InAl₇P₅As₃ (space group Cm, monoclinic) | PET-OMAD-S (machine-learned potential) | lowest optical-branch frequency at the BZ center (negative for an imaginary mode): 52.36 cm⁻¹
Au₂WS₄ (space group P4̄2m, tetragonal), -3% uniaxial strain along [110] | PBE+D3(BJ) | lowest optical-branch frequency at the BZ center (negative for an imaginary mode): 34.68 cm⁻¹
InGaAl₂P₄ (space group R3m, rhombohedral), -2% biaxial strain in the (0001) plane | PBEsol | lowest optical-branch frequency at the BZ center (negative for an imaginary mode): 49.67 cm⁻¹
InGaN₂ (space group P3m1, trigonal), +1% biaxial strain in the (0001) plane | SevenNet-l3i5 (machine-learned potential) | lowest optical-branch frequency at the BZ center (negative for an imaginary mode): 109.9 cm⁻¹
CaCd₂As₂ (space group P3̄m1, trigonal), +3% biaxial strain in the (0001) plane | LAK (remark: doubtful: the result may have an error that comes from the set-up or the analysis) | lowest optical-branch frequency at the BZ center (negative for an imaginary mode): -87.49 cm⁻¹
Ca₂SnPbO₆ (space group Fm3̄m, cubic) | MACE-MPA-0+D3(BJ) (machine-learned potential) | lowest optical-branch frequency at the BZ center (negative for an imaginary mode): -252.8 cm⁻¹
LuInGa₂O₆ (space group P3̄m1, trigonal) | MACE-MPA-0 (machine-learned potential) | lowest optical-branch frequency at the BZ center (negative for an imaginary mode): 78.40 cm⁻¹
zinc-blende HfC (space group F-43m), -1.2% uniaxial strain along [111] | rev-vdW-DF2 | lowest optical-branch frequency at the BZ center (negative for an imaginary mode): 549.4 cm⁻¹
GeSi₂ (space group P3̄m1, trigonal), +2% biaxial strain in the (0001) plane | SevenNet-0 (machine-learned potential) | lowest optical-branch frequency at the BZ center (negative for an imaginary mode): 76.83 cm⁻¹
PtS₂ (platinum(IV) sulfide), 2D form | PBEsol | lowest optical-branch frequency at the BZ center (negative for an imaginary mode): 298.5 cm⁻¹
SiGe (space group P3m1, trigonal), +3.6% uniaxial strain along [11-20], other dimensions held | PET-OMat-S (machine-learned potential) | lowest optical-branch frequency at the BZ center (negative for an imaginary mode): 57.46 cm⁻¹
h-scandium mononitride (space group P6₃/mmc, hexagonal) | LDA | lowest optical-branch frequency at the BZ center (negative for an imaginary mode): 251.7 cm⁻¹
Zn2HgS2Se (space group Cm) | r²SCAN | lowest optical-branch frequency at the BZ center (negative for an imaginary mode): 36.70 cm⁻¹
NdGaGe (space group P6̄m2, hexagonal) | MACE-MPA-0 (machine-learned potential) (remark: not the ground state) | lowest optical-branch frequency at the BZ center (negative for an imaginary mode): -63.56 cm⁻¹
rutile-type tellurium(IV) oxide | PBEsol | lowest optical-branch frequency at the BZ center (negative for an imaginary mode): -259.8 cm⁻¹
alpha-Zr (space group P63/mmc), +1% uniaxial strain along [0001] | PBEsol | lowest optical-branch frequency at the BZ center (negative for an imaginary mode): 61.12 cm⁻¹
Zn₂CdHgTe₄ (space group Cm, monoclinic) | PET-OMat-S (machine-learned potential) | lowest optical-branch frequency at the BZ center (negative for an imaginary mode): 24.33 cm⁻¹
NiPdCu2In2 (space group P-6m2) | PET-OMat-S (machine-learned potential) | lowest optical-branch frequency at the BZ center (negative for an imaginary mode): -43.59 cm⁻¹
MgZnO₂ (space group R3̄m, rhombohedral), -0.75% uniaxial strain along [0001] | PBEsol | lowest optical-branch frequency at the BZ center (negative for an imaginary mode): 168.3 cm⁻¹ | ⟨ε_∞⟩: 4.023
TaAlW₅Mo (space group R3m, rhombohedral) | PET-OMat-S (machine-learned potential) | lowest optical-branch frequency at the BZ center (negative for an imaginary mode): 105.4 cm⁻¹
SiSn (space group Pmma, orthorhombic), +1.5% biaxial strain in the (001) plane, other dimensions held | GFN1-xTB (tight binding) | lowest optical-branch frequency at the BZ center (negative for an imaginary mode): 40.79 cm⁻¹
Ga3PAs2 (space group I-4m2) | PBE | lowest optical-branch frequency at the BZ center (negative for an imaginary mode): 71.89 cm⁻¹
ScBi₂FeO₆ (space group R3, rhombohedral), -0.75% uniaxial strain along [0001] | PBEsol (remark: not the ground state) | lowest optical-branch frequency at the BZ center (negative for an imaginary mode): 83.97 cm⁻¹
NbTa2O6 (space group P-3m1) | PBE | lowest optical-branch frequency at the BZ center (negative for an imaginary mode): -214.2 cm⁻¹